- Ag2 C1 F6 O2 Ru1 in P-1: HSEsol V/N 17.1 Å³/atom
- Cu1 La1 Si1 Te4 in P32: r²SCAN+rVV10 V/N 30.3 Å³/atom
- Ge1 S3 Se1 in C2: r²SCAN+rVV10 V/N 25.2 Å³/atom
- Ti1 W7 in Im-3m: DFT-r2SCAN V/N 15.8 Å³/atom